Computed values

reaction Ru(C6H6)(chd)* → Ru(cyclo[CCHCHCHCHCH])(chd)* + H* on Al-terminated RuAl(100) precovered with 4.3 C2H5 per nm², 1.61 nm² cell, chd: 1,3-cyclohexadiene | rev-vdW-DF2 (remark: the barrier may be too high, as the path starts above the reactants' lowest state; the barrier may be too low, as DFT didn't follow the whole path) | C-H distance in the transition state (breaking bond): 1.52 Å | magnitude of the transition state's imaginary frequency (rigid slab): 679 cm-1 | net Bader charge on the adsorbate in the transition state: -1.44 e | zero-point correction to the forward barrier: -0.18 eV
H elimination from the amidinate complex Rh(Me-amd)(CO)2* to Rh(CH3NC(CH3)NCH2)(CO)2* + H* on the O-covered (10.2 per nm²) (111) face of rhodium, 1.57 nm² cell, Me-amd: N,N'-dimethylacetamidinate | rev-vdW-DF2 | C-H distance in the transition state (breaking bond): 1.55 Å | magnitude of the transition state's imaginary frequency (rigid slab): 647 cm-1 | net Bader charge on the adsorbate in the transition state: 0.70 e | zero-point correction to the forward barrier: -0.17 eV
surface reaction Ir(CH2CHCH2)3_ads → Ir(CH2CHCH2)2(CH2CHCH)_ads + H_ads on Ir(211) with 7.7 × 10¹⁴ cm⁻² of preadsorbed NH, surface cell area 1.82 nm² | rev-vdW-DF2 (remark: the layer rearranges into a higher form than its reference, and a lower one may exist) | C-H distance in the transition state (breaking bond): 1.51 Å | magnitude of the transition state's imaginary frequency (rigid slab): 693 cm-1 | net Bader charge on the adsorbate in the transition state: -0.46 e | zero-point correction to the forward barrier: -0.15 eV
the reaction C2H4* → CH2CH* + H* on Al/Cu-terminated η2-CuAl(001) (axes b < c < a) | rev-vdW-DF2 | C-H distance in the transition state (breaking bond): 1.92 Å | magnitude of the transition state's imaginary frequency (rigid slab): 581 cm-1 | net Bader charge on the adsorbate in the transition state: -1.54 e | zero-point correction to the forward barrier: -0.17 eV